| Crystal | Space group | Case | Method | Remark | Hf-177 isotropic HFCC [MHz] | Dipolar ¹⁷⁷Hf hyperfine coupling constant T (A∥ = a_iso + 2T) [MHz] |
|---|---|---|---|---|---|---|
| hafnium oxide (HfO₂) | No. 29 | Ti–F complex (TiHf–FO), charge 0, spin 1/2, on the O site with 3 Hf at a mean 2.10 Å, about C1 symmetry, nucleus: Hf with 7 O at 2.04 to 2.23 Å, 3.33 Å from the atom with the most spin | r2SCAN on HSE06 geometries | hardly checked against measurements for such a metal; the electron may be partly the host's own; the isotropic part lacks core polarization | 11.1 | -0.25 |